Calculated properties

formula; system; theory; remark; result
reaction Si3H8* → SiH3SiH2* + SiH3* on Si-terminated C54-TiSi2(111) precovered with 10.3 Cl per nm²; supercell area of 1.36 nm²; r²SCAN+rVV10//rev-vdW-DF2; "the same calculation in rev-vdW-DF2 missed its lab check on clean surfaces' barriers; the surface itself rearranges; the layer rearranges into a higher form than its reference, and a lower one may exist; the layer rearranges into a lower form than its reference; the layer has a lower arrangement that the search missed; the saddle has no imaginary mode on a rigid slab; counts from the reactant's rearranged layer; the top may be too high, as its layer is in a higher form than the reactant's; may include a further rebuilding of the surface"; reverse activation barrier from the separately adsorbed products 2.42 eV
the reaction N2* → 2 N* on Ru(0001) precovered with 9.8 NH per nm²; 1.02 nm² cell; r²SCAN+rVV10//rev-vdW-DF2; "the same calculation in rev-vdW-DF2 missed its lab check on clean surfaces' barriers; the barrier may be too high, as the path starts above the reactants' lowest state; the layer rearranges into a higher form than its reference, and a lower one may exist"; "reverse activation barrier from the separately adsorbed products 2.19 eV; Ea,app (from the gas-phase reactant) 1.97 eV; ΔΔE_TS (covered − clean, each vs. gas phase) 1.36 eV"
loss of one Cl atom from adsorbed MoCl₅ to the Mo(110) surface, leaving MoCl₄* and Cl*, at a boron precoverage of 23.2 atoms per nm²; supercell area of 1.12 nm²; rev-vdW-DF2; "this method missed its lab check on clean surfaces' barriers; an adsorbed state may be short-lived; the saddle is mainly another motion than the bond's breaking; further bonds break past the saddle"; reverse activation barrier from the separately adsorbed products 3.60 eV
the reaction MoOCl4* → MoOCl3* + Cl* on Si-terminated tetragonal MoSi2(112) precovered with 12.1 O per nm²; 1.24 nm² cell; r²SCAN+rVV10//rev-vdW-DF2; "the same calculation in rev-vdW-DF2 missed its lab check on clean surfaces' barriers; the surface itself rearranges; it may split as it lands; the layer has a lower arrangement that the search missed; may include a further rebuilding of the surface; the products may have a lower form, or attract; the top lies below the separated reactants or products"; reverse activation barrier from the separately adsorbed products -0.54 eV
the reaction Al(CH3)3* → Al(CH3)2* + CH3* on Al-terminated θ-CuAl2(001) precovered with 6.8 CH3 per nm²; 1.46 nm² cell; RPBE//rev-vdW-DF2; "the surface itself rearranges; the layer rearranges into a higher form than its reference, and a lower one may exist"; "reverse activation barrier from the separately adsorbed products 0.58 eV; Ea,app (from the gas-phase reactant) 2.40 eV"
the reaction C2H4* → CH2CH* + H* on Ir(111) precovered with 3.9 C per nm²; 1.03 nm² cell; rev-vdW-DF2; "this method missed its lab check on clean surfaces' barriers; the layer rearranges into a lower form than its reference; the search may have missed a lower arrangement of the layer"; reverse activation barrier from the separately adsorbed products 0.38 eV
scission of surface-bound RhH(PF₃)₄ into surface-bound RhH(PF₃)₃ and PF₃ on Rh(111) predosed with P to 5.1 atoms/nm²; supercell area of 1.57 nm²; optB88-vdW//rev-vdW-DF2; "the same calculation in rev-vdW-DF2 missed its lab check on clean surfaces' barriers; the surface itself rearranges"; reverse activation barrier from the separately adsorbed products 2.38 eV